First-principles data

1. Fm-3m MnO(100) on P42/mnm SnO2(100), fit 2: r²SCAN+rVV10 work of separation 1.62 J/m^2, minimum atom–atom distance between film and substrate 1.95 Å, interfacial dipole -2.79 eV
2. film of cubic GaN(110) on In4Te3(100), coincidence cell 2: r²SCAN+rVV10 work of separation 1.19 J/m^2, minimum atom–atom distance between film and substrate 2.23 Å, interfacial dipole -0.456 eV
3. P-3m1 Nd2O2S(0001) on I-42d CuGaSe2(101): r²SCAN+rVV10 with HSE06 band edges (remark: 4f levels left out) valence band offset of Nd2O2S with respect to CuGaSe2 -1.18 eV, conduction band offset of Nd2O2S with respect to CuGaSe2 1.35 eV
4. Ho(0001)/SrZn2P2(0001) contact: r²SCAN+rVV10 with HSE06 band edges (remark: this method failed a lab check: a barrier's change between two metals on one substrate; 4f levels left out) electron Schottky barrier 0.504 eV, hole Schottky barrier 0.942 eV
5. MnN [No. 216]: r²SCAN+rVV10 net magnetization 0.0 μB/atom
6. interface between Sn and Si(110): r2SCAN areal energy density of the interface 0.574 J/m^2
7. monolayer PtSe2 on Zn(0001): r²SCAN+rVV10 unrelaxed work of separation W_sep 0.572 J/m^2, vertical separation dz at the interface 2.93 Å, contact work function 4.28 eV, change in vacuum level upon adsorption of the 2D material 0.405 eV
8. film of NbP(101) on WC(11-20): r²SCAN+rVV10 work of separation 3.60 J/m^2, minimum atom–atom distance between film and substrate 1.77 Å, ΔΦ (NbP relative to WC) -0.372 eV
9. BaAl2Te4(100)/HfSiO4(101): r²SCAN+rVV10 with HSE06 band edges valence band offset of BaAl2Te4 with respect to HfSiO4 2.92 eV, conduction band offset of BaAl2Te4 with respect to HfSiO4 -2.36 eV
10. Ti3Sn [No. 221]: r2SCAN bulk modulus K 109 GPa
11. Ti(10-10)/Sn2S3(001) contact: r²SCAN+rVV10 with HSE06 band edges (remark: this method failed a lab check: a barrier's change between two metals on one substrate) electron Schottky barrier 0.185 eV, hole Schottky barrier 1.04 eV
12. YCu6Ge2 [No. 123]: r2SCAN bulk modulus K 123 GPa
13. Fm-3m GeTe(100) on I4/mmm Ba2HfS4(001): r²SCAN+rVV10 with HSE06 band edges valence band offset of GeTe with respect to Ba2HfS4 1.98 eV, conduction band offset of GeTe with respect to Ba2HfS4 0.638 eV
14. film of Hf(10-10) on LaSb(100): r²SCAN+rVV10 work of separation 2.07 J/m^2, minimum atom–atom distance between film and substrate 3.00 Å, ΔΦ (Hf relative to LaSb) 0.0883 eV
15. film of Al(110) on Dy2O2Te(103): r²SCAN+rVV10 minimum atom–atom distance between film and substrate 1.86 Å, interfacial dipole 1.11 eV
16. film of monoclinic HfO2(11-1) on Ca4Sb2O(001): r²SCAN+rVV10 work of separation 0.737 J/m^2, minimum atom–atom distance between film and substrate 2.29 Å, interfacial dipole -0.340 eV